First-principles data

We ran transition-state theory on rev-vdW-DF2//r2SCAN+rVV10 on WCl5 adsorbed on a full inhibitor layer of butanethiol (bound by BuSH → C4H9S* + ½ H2; 5.6 per nm²) on bare TiN(100) slab (surface cell area 1.78 nm², p = 10 Pa) (remark: not checked against measurements; the reference layer relaxed to a lower form; with estimated vibrations) and found that its log10 of the equilibrium fractional coverage by the intact molecule, ignoring reactions (400 °C) is -9.8.
We ran transition-state theory on r2SCAN+rVV10 on bis(ethylcyclopentadienyl)ruthenium adsorbed on a full inhibitor layer of tris(dimethylamino)(methyl)silane (bound by SiMe(NMe2)3 + H* → SiC5H15N2* + C2H7N; 1.4 per nm²) on a-SiO₂ with a surface OH coverage of 4.1 per nm² (surface cell area 1.45 nm², p = 10 Pa) (remark: not checked against measurements; one patch of a glass that a learned potential made; the slab has a lower form; with estimated vibrations) and found that its log10 of the equilibrium fractional coverage by the intact molecule, ignoring reactions (250 °C) is -6.5.